Computed values

Formula & Space group & Case & Theory & Remark & Result \\
\hline
Lu2Si2O7 & C2/m, No. 12 & neutral Si vacancy, 33-atom simulation cell & PBE & - & net spin moment of the cell 2 μB; largest spin moment on one atom 0.658 μB \\
SrCdSi3(100) surface & I4mm, No. 107 & 9.3 Å thick layer & r2SCAN+D4 & doubtful & density of states within about 0.2 eV of the Fermi level 0.490 states/eV per atom \\
PdS2 & - & neutral S antisite on the Pd site in a sheet, 24-atom simulation cell & vdW-DF2 & - & calculated widest gap near the Fermi level 0.943 eV; calculated gap between filled and empty levels 0.943 eV \\
Mo3TlTe3 & P63/m, No. 176 & - & LAK & - & calculated gap between filled and empty levels 0.000 eV \\
WMoSi4(100) surface & C2/m, No. 12 & 7.8 Å thick layer & PBEsol & - & density of states within about 0.2 eV of the Fermi level 0.562 states/eV per atom \\
In3GaSb4 & Cm, No. 8 & - & PET-MAD-S 1.6 (machine-learned potential) & - & elastic Debye temperature 206.0 K \\
LuGaO3(11-20) surface & R3c, No. 161 & 10.8 Å thick layer & r²SCAN & - & mean distance to the nearest neighbour 1.943 Å; distance between the film's outermost nuclei 9.771 Å; shortest distance between two atoms 1.818 Å \\
LiBiCl4 & C2/m, No. 12 & - & LDA & doubtful & mean electron effective mass 0.69 electron masses \\